Computed values

crystal & space group & system & functional & calculated lowest direct bandgap [eV] \\
\hline
ordered Cs₀.₆Rb₀.₄I & C2/m, no. 12 & (1 0 0) facet, slab thickness = 7.6 Å & HSE06 hybrid DFT & 3.576 \\